Computed values

compound; symmetry; system; method; remark; result
C4H14Li2O12P4; C2/c, #15; p-type conduction; r²SCAN with spin–orbit coupling; -; "absolute Seebeck coefficient S(T = 600 K) at doping level N = 1e+18 cm⁻³ 777 μV K⁻¹; absolute Seebeck coefficient S(T = 600 K) at doping level N = 1e+19 cm⁻³ 579 μV K⁻¹; absolute Seebeck coefficient S(T = 600 K) at doping level N = 1e+20 cm⁻³ 381 μV K⁻¹; absolute Seebeck coefficient S(T = 600 K) at doping level N = 1e+21 cm⁻³ 189 μV K⁻¹"
2H-AgGaO2; -; conduction electrons; HSE06 with spin–orbit coupling; -; "absolute Seebeck coefficient S(T = 600 K) at doping level N = 1e+18 cm⁻³ -461 μV K⁻¹; absolute Seebeck coefficient S(T = 600 K) at doping level N = 1e+19 cm⁻³ -267 μV K⁻¹; absolute Seebeck coefficient S(T = 600 K) at doping level N = 1e+20 cm⁻³ -103 μV K⁻¹"
Ca3Si9B36C; R3m, #160; p-type conduction; r²SCAN with spin–orbit coupling; -; "absolute Seebeck coefficient S(T = 600 K) at doping level N = 1e+18 cm⁻³ 649 μV K⁻¹; absolute Seebeck coefficient S(T = 600 K) at doping level N = 1e+19 cm⁻³ 451 μV K⁻¹; absolute Seebeck coefficient S(T = 600 K) at doping level N = 1e+20 cm⁻³ 256 μV K⁻¹; absolute Seebeck coefficient S(T = 600 K) at doping level N = 1e+21 cm⁻³ 77 μV K⁻¹"
SrTaF7; P2_1/m, #11; p-type conduction; r²SCAN with spin–orbit coupling; The holes are so heavy that they may hop rather than move in bands, which the calculation assumes; "absolute Seebeck coefficient S(T = 600 K) at doping level N = 1e+18 cm⁻³ 813 μV K⁻¹; absolute Seebeck coefficient S(T = 600 K) at doping level N = 1e+19 cm⁻³ 615 μV K⁻¹; absolute Seebeck coefficient S(T = 600 K) at doping level N = 1e+20 cm⁻³ 418 μV K⁻¹; absolute Seebeck coefficient S(T = 600 K) at doping level N = 1e+21 cm⁻³ 227 μV K⁻¹"
CaCu4As2; R-3m, #166; conduction electrons; HSE06 with spin–orbit coupling; -; "absolute Seebeck coefficient S(T = 600 K) at doping level N = 1e+18 cm⁻³ -21 μV K⁻¹; absolute Seebeck coefficient S(T = 600 K) at doping level N = 1e+19 cm⁻³ -21 μV K⁻¹; absolute Seebeck coefficient S(T = 600 K) at doping level N = 1e+20 cm⁻³ -20 μV K⁻¹; absolute Seebeck coefficient S(T = 600 K) at doping level N = 1e+21 cm⁻³ -14 μV K⁻¹"
MgSiAsP; I2_12_12_1, #24; p-type conduction; HSE06 with spin–orbit coupling; -; "absolute Seebeck coefficient S(T = 600 K) at doping level N = 1e+18 cm⁻³ 602 μV K⁻¹; absolute Seebeck coefficient S(T = 600 K) at doping level N = 1e+19 cm⁻³ 410 μV K⁻¹; absolute Seebeck coefficient S(T = 600 K) at doping level N = 1e+20 cm⁻³ 248 μV K⁻¹; absolute Seebeck coefficient S(T = 600 K) at doping level N = 1e+21 cm⁻³ 124 μV K⁻¹"
cubic antiperovskite Rb3AuO; -; p-type conduction; r²SCAN with spin–orbit coupling; The undoped crystal's own electrons and holes change the coefficient by 10 μV/K or more up to 10¹⁹ per cm³ at 300 K, up to 10²⁰ at 600 K and up to 10²¹ at 900 K, and the second set's often at heavier doping and lower temperature too. Those values, of which some even have their sign reversed, hang on the gap, and on giving electrons and holes the same relaxation time. r2SCAN usually makes a gap too narrow. HSE06 gives these bands a gap of 0.94 eV; "absolute Seebeck coefficient S(T = 600 K) at doping level N = 1e+18 cm⁻³ -93 μV K⁻¹; absolute Seebeck coefficient S(T = 600 K) at doping level N = 1e+19 cm⁻³ -64 μV K⁻¹; absolute Seebeck coefficient S(T = 600 K) at doping level N = 1e+20 cm⁻³ 208 μV K⁻¹; absolute Seebeck coefficient S(T = 600 K) at doping level N = 1e+21 cm⁻³ 225 μV K⁻¹"
KLaS2; R-3m; electrons; HSE06 with spin–orbit coupling; -; "absolute Seebeck coefficient S(T = 600 K) at doping level N = 1e+18 cm⁻³ -635 μV K⁻¹; absolute Seebeck coefficient S(T = 600 K) at doping level N = 1e+19 cm⁻³ -437 μV K⁻¹; absolute Seebeck coefficient S(T = 600 K) at doping level N = 1e+20 cm⁻³ -243 μV K⁻¹; absolute Seebeck coefficient S(T = 600 K) at doping level N = 1e+21 cm⁻³ -86 μV K⁻¹"
RbBiF6; R-3, #148; conduction electrons; HSE06 with spin–orbit coupling; -; "absolute Seebeck coefficient S(T = 600 K) at doping level N = 1e+18 cm⁻³ -602 μV K⁻¹; absolute Seebeck coefficient S(T = 600 K) at doping level N = 1e+19 cm⁻³ -404 μV K⁻¹; absolute Seebeck coefficient S(T = 600 K) at doping level N = 1e+20 cm⁻³ -214 μV K⁻¹; absolute Seebeck coefficient S(T = 600 K) at doping level N = 1e+21 cm⁻³ -68 μV K⁻¹"
Ba3Te2S; P-3m1; holes; r²SCAN with spin–orbit coupling; -; "absolute Seebeck coefficient S(T = 600 K) at doping level N = 1e+18 cm⁻³ 552 μV K⁻¹; absolute Seebeck coefficient S(T = 600 K) at doping level N = 1e+19 cm⁻³ 357 μV K⁻¹; absolute Seebeck coefficient S(T = 600 K) at doping level N = 1e+20 cm⁻³ 186 μV K⁻¹; absolute Seebeck coefficient S(T = 600 K) at doping level N = 1e+21 cm⁻³ 89 μV K⁻¹"
ScGaO3; P6_3cm, #185; p-type conduction; HSE06 with spin–orbit coupling; -; "absolute Seebeck coefficient S(T = 600 K) at doping level N = 1e+18 cm⁻³ 826 μV K⁻¹; absolute Seebeck coefficient S(T = 600 K) at doping level N = 1e+19 cm⁻³ 627 μV K⁻¹; absolute Seebeck coefficient S(T = 600 K) at doping level N = 1e+20 cm⁻³ 429 μV K⁻¹; absolute Seebeck coefficient S(T = 600 K) at doping level N = 1e+21 cm⁻³ 232 μV K⁻¹"
ordered Sr0.75Ca0.25Se; P4/mmm, #123; conduction electrons; r²SCAN with spin–orbit coupling; -; "absolute Seebeck coefficient S(T = 600 K) at doping level N = 1e+18 cm⁻³ -582 μV K⁻¹; absolute Seebeck coefficient S(T = 600 K) at doping level N = 1e+19 cm⁻³ -385 μV K⁻¹; absolute Seebeck coefficient S(T = 600 K) at doping level N = 1e+20 cm⁻³ -196 μV K⁻¹; absolute Seebeck coefficient S(T = 600 K) at doping level N = 1e+21 cm⁻³ -57 μV K⁻¹"
MgZnSe2; Pmc21; electrons; r²SCAN with spin–orbit coupling; -; "absolute Seebeck coefficient S(T = 600 K) at doping level N = 1e+18 cm⁻³ -366 μV K⁻¹; absolute Seebeck coefficient S(T = 600 K) at doping level N = 1e+19 cm⁻³ -180 μV K⁻¹; absolute Seebeck coefficient S(T = 600 K) at doping level N = 1e+20 cm⁻³ -56 μV K⁻¹"
GaSnF5; C2/c, #15; conduction electrons; HSE06 with spin–orbit coupling; -; "absolute Seebeck coefficient S(T = 600 K) at doping level N = 1e+18 cm⁻³ -613 μV K⁻¹; absolute Seebeck coefficient S(T = 600 K) at doping level N = 1e+19 cm⁻³ -416 μV K⁻¹; absolute Seebeck coefficient S(T = 600 K) at doping level N = 1e+20 cm⁻³ -227 μV K⁻¹; absolute Seebeck coefficient S(T = 600 K) at doping level N = 1e+21 cm⁻³ -97 μV K⁻¹"
langasite-type La3Zn3Ge2SbO14; -; conduction electrons; r²SCAN with spin–orbit coupling; -; "absolute Seebeck coefficient S(T = 600 K) at doping level N = 1e+18 cm⁻³ -486 μV K⁻¹; absolute Seebeck coefficient S(T = 600 K) at doping level N = 1e+19 cm⁻³ -290 μV K⁻¹; absolute Seebeck coefficient S(T = 600 K) at doping level N = 1e+20 cm⁻³ -119 μV K⁻¹"
SrAlSi5O2N7; P1; holes; HSE06 with spin–orbit coupling; -; "absolute Seebeck coefficient S(T = 600 K) at doping level N = 1e+18 cm⁻³ 690 μV K⁻¹; absolute Seebeck coefficient S(T = 600 K) at doping level N = 1e+19 cm⁻³ 492 μV K⁻¹; absolute Seebeck coefficient S(T = 600 K) at doping level N = 1e+20 cm⁻³ 296 μV K⁻¹; absolute Seebeck coefficient S(T = 600 K) at doping level N = 1e+21 cm⁻³ 119 μV K⁻¹"
LiBH4; Pnma; holes; r²SCAN with spin–orbit coupling; -; "absolute Seebeck coefficient S(T = 600 K) at doping level N = 1e+18 cm⁻³ 813 μV K⁻¹; absolute Seebeck coefficient S(T = 600 K) at doping level N = 1e+19 cm⁻³ 615 μV K⁻¹; absolute Seebeck coefficient S(T = 600 K) at doping level N = 1e+20 cm⁻³ 419 μV K⁻¹; absolute Seebeck coefficient S(T = 600 K) at doping level N = 1e+21 cm⁻³ 238 μV K⁻¹"
La4N2S3; C2/m; holes; r²SCAN with spin–orbit coupling; -; "absolute Seebeck coefficient S(T = 600 K) at doping level N = 1e+18 cm⁻³ 714 μV K⁻¹; absolute Seebeck coefficient S(T = 600 K) at doping level N = 1e+19 cm⁻³ 516 μV K⁻¹; absolute Seebeck coefficient S(T = 600 K) at doping level N = 1e+20 cm⁻³ 322 μV K⁻¹; absolute Seebeck coefficient S(T = 600 K) at doping level N = 1e+21 cm⁻³ 152 μV K⁻¹"
ordered Hg0.5Cd0.5Te; Cm, #8; p-type conduction; HSE06 with spin–orbit coupling; -; "absolute Seebeck coefficient S(T = 600 K) at doping level N = 1e+18 cm⁻³ 487 μV K⁻¹; absolute Seebeck coefficient S(T = 600 K) at doping level N = 1e+19 cm⁻³ 346 μV K⁻¹; absolute Seebeck coefficient S(T = 600 K) at doping level N = 1e+20 cm⁻³ 169 μV K⁻¹; absolute Seebeck coefficient S(T = 600 K) at doping level N = 1e+21 cm⁻³ 52 μV K⁻¹"
Pb3ZrTi2O9; Cm, #8; conduction electrons; HSE06 with spin–orbit coupling; -; "absolute Seebeck coefficient S(T = 600 K) at doping level N = 1e+18 cm⁻³ -681 μV K⁻¹; absolute Seebeck coefficient S(T = 600 K) at doping level N = 1e+19 cm⁻³ -483 μV K⁻¹; absolute Seebeck coefficient S(T = 600 K) at doping level N = 1e+20 cm⁻³ -290 μV K⁻¹; absolute Seebeck coefficient S(T = 600 K) at doping level N = 1e+21 cm⁻³ -110 μV K⁻¹"
C4H6AgN3O3S; P-1; electrons; r²SCAN with spin–orbit coupling; -; "absolute Seebeck coefficient S(T = 600 K) at doping level N = 1e+18 cm⁻³ -672 μV K⁻¹; absolute Seebeck coefficient S(T = 600 K) at doping level N = 1e+19 cm⁻³ -474 μV K⁻¹; absolute Seebeck coefficient S(T = 600 K) at doping level N = 1e+20 cm⁻³ -277 μV K⁻¹; absolute Seebeck coefficient S(T = 600 K) at doping level N = 1e+21 cm⁻³ -86 μV K⁻¹"
CdZnTe2; R3m; holes; HSE06 with spin–orbit coupling; -; "absolute Seebeck coefficient S(T = 600 K) at doping level N = 1e+18 cm⁻³ 522 μV K⁻¹; absolute Seebeck coefficient S(T = 600 K) at doping level N = 1e+19 cm⁻³ 330 μV K⁻¹; absolute Seebeck coefficient S(T = 600 K) at doping level N = 1e+20 cm⁻³ 170 μV K⁻¹; absolute Seebeck coefficient S(T = 600 K) at doping level N = 1e+21 cm⁻³ 55 μV K⁻¹"
Ba2ZnSc(BO3)3; P-1, #2; conduction electrons; r²SCAN with spin–orbit coupling; -; "absolute Seebeck coefficient S(T = 600 K) at doping level N = 1e+18 cm⁻³ -540 μV K⁻¹; absolute Seebeck coefficient S(T = 600 K) at doping level N = 1e+19 cm⁻³ -344 μV K⁻¹; absolute Seebeck coefficient S(T = 600 K) at doping level N = 1e+20 cm⁻³ -161 μV K⁻¹; absolute Seebeck coefficient S(T = 600 K) at doping level N = 1e+21 cm⁻³ -34 μV K⁻¹"
CuGa3As2Se2; P-4m2, #115; conduction electrons; r²SCAN with spin–orbit coupling; The undoped crystal's own electrons and holes change the coefficient by 10 μV/K or more up to 10¹⁸ per cm³ at 600 K and up to 10¹⁹ at 900 K, and the second set's often at heavier doping and lower temperature too. Those values hang on the gap, and on giving electrons and holes the same relaxation time. r2SCAN usually makes a gap too narrow. HSE06 gives these bands a gap of 0.91 eV; "absolute Seebeck coefficient S(T = 600 K) at doping level N = 1e+18 cm⁻³ -192 μV K⁻¹; absolute Seebeck coefficient S(T = 600 K) at doping level N = 1e+19 cm⁻³ -110 μV K⁻¹; absolute Seebeck coefficient S(T = 600 K) at doping level N = 1e+20 cm⁻³ -90 μV K⁻¹"